Computed values

PET-MAD-S 1.6 (machine-learned potential) run on tetragonal Mg5PdAl (space group P4/mmm, tetragonal) finished: isotropic shear modulus μ (Hill approximation) = 26.80 GPa, Hill-averaged Young's modulus = 68.34 GPa, elastic tensor component C11 = 86.55 GPa, elastic tensor component C12 = 28.72 GPa, elastic tensor component C13 = 39.78 GPa, elastic tensor component C33 = 67.03 GPa
HSE06+D3(BJ) run on trigonal ZrMo3S5Te3 (space group P3m1, trigonal) finished: mean atomic volume = 19 Å³ per atom
TM run on tetragonal Hf3ZrO8 (space group P-4m2, tetragonal), -0.75% (100) biaxial strain finished: E(ε) − E(0) = 1.376 meV atom⁻¹, mean in-plane normal stress in the tension-positive convention = -2.369 GPa
GGA-PBEsol run on Ga2AlP2As (space group P3m1) finished: elastic tensor component C13 = 39.69 GPa, elastic tensor component C33 = 162.7 GPa, elastic tensor component C44 = 41.56 GPa, ν_VRH = 0.253, empirical Vickers hardness estimate = 7.149 GPa, polycrystalline longitudinal sound velocity = 5.987 km s⁻¹
PET-OMat-S (machine-learned potential) run on orthorhombic MoCo2 (space group Immm, orthorhombic) finished: mean atomic volume = 12 Å³ per atom
r2SCAN meta-GGA run on rutile RuO2, +1% (110) biaxial strain finished: a-axis length = 4.491 Å, lattice parameter c = 3.139 Å, crystallographic density Dx = 6.982 g/cm³, mean NN distance = 1.942 Å, shortest center-to-vertex distance in the O coordination polyhedron = 1.930 Å, distance from oxygen to the furthest atom in its first coordination sphere = 2.003 Å [observed: unstrained RuO2 (rutile, P42/mnm): density = 6.97 g/cm³; unstrained RuO2 (tetragonal, P42/mnm): a = 4.51, c = 3.11 Å]
r2SCAN meta-GGA run on w-BN (space group P63mc), +2.4% uniaxial strain along [11-20], other dimensions held finished: E(ε) − E(0) = 9.488 meV atom⁻¹, stress along the uniaxial loading direction (positive for tension) = 21.60 GPa
PET-OMAD-S (machine-learned potential) run on monoclinic ScRhAu4 (space group C2/m, monoclinic) finished: bulk modulus K = 166 GPa